Computed values

[hybrid DFT (HSE06)] SmSeO₃Cl (No. 62), F_O, on the 4c site with fractional coordinates (0.25, 0.25, 0.81) (remark: further charges may be stable; 4f levels left out): (0/+) CTL above the VBM = 2.73 eV, (0/+) CTL below the CBM = 3.31 eV, (−/0) CTL above the VBM = 3.59 eV, (−/0) CTL below the CBM = 2.45 eV